- B20 RuGe: DFT-PBEsol cell volume per atom 14.1 Å³/atom
- MnFeNi (P3m1): DFT-PBEsol cell volume per atom 10.2 Å³/atom